Simulation summary

Calculations on RhCd3Cu4 (I4/mmm) with DFT-PBEsol (remark: doubtful) yield a mean distance from the Cd site to its 12 nearest neighbours of 2.757 Å. Calculations on Au8Cd3 (C2/m) with DFT-r2SCAN yield a mean distance from the Cd site to its 12 nearest neighbours of 2.949 Å.